compound, space group, theory, result
orthorhombic Ag2Mg5Y, Immm, r²SCAN, closest Mg–Ag contact distance 2.78 Å; closest Y–Ag contact distance 3.17 Å
Tl3Sc2SbS6, C2/m, r²SCAN, closest Sc–S contact distance 2.61 Å; closest Sb–S contact distance 2.72 Å; closest Tl–S contact distance 3.15 Å
monoclinic Ga4Cu2Hf3, Cm, r²SCAN, closest Cu–Ga contact distance 2.37 Å; smallest gallium–gallium separation d_min 2.49 Å; closest Hf–Cu contact distance 2.82 Å; closest Hf–Ga contact distance 2.82 Å
tetragonal Pd3YSr2Sb4, P-4m2, r2SCAN+rVV10, closest Pd–Sb contact distance 2.69 Å; closest Y–Sb contact distance 2.95 Å; closest Sr–Sb contact distance 3.51 Å